Computed values

We ran WC on SnCN2 (space group No. 194) and found that its average volume per atom is 16.4 Å3/atom.